## AlGaO3 [R3c, rhombohedral]
LDA results
remark: without LO-TO splitting
highest phonon wavenumber at q = 0 (without LO–TO splitting): 722 cm-1